Computed values

Task: estimate the r2SCAN+SOC result for IrRh$_{6}$In (P4/mmm) (-1.5% uniaxial strain along [001]).
Answer: density of states within about 0.2 eV of the Fermi level 0.869 states/eV per atom, energy relative to the unstrained cell 2.524 meV/atom and uniaxial stress, positive in tension -3.772 GPa

Task: estimate the DFT-PBEsol result for Ba$_{3}$BiAs$_{4}$ (Immm) (+2.25% uniaxial strain along [001], other dimensions held) (remark: doubtful).
Answer: density of states within about 0.2 eV of the Fermi level 0.367 states/eV per atom